Simulation summary

low-density amorphous InGaZnO4 (5.53 g/cm³), In atom (neighbours O at 2.08, 2.15, 2.17, 2.22, 2.31 and 2.32 Å; nearest metal Zn at 3.23 Å; 2.85 Å from the defect) at interstitial H (charge +1; as a hydroxyl; nearest metals Zn at 2.6 Å, In at 2.7 Å, In at 2.8 Å, Ga at 3.2 Å and Ga at 3.2 Å) by LAK on r2SCAN geometries (remark: such values missed their lab check, which had only other elements; a learned potential made the glass; includes a lasting rearrangement of the glass) → ¹¹⁵In quadrupole coupling C_Q (eQV_zz/h) -242 MHz, asymmetry parameter η of the electric field gradient tensor 0.84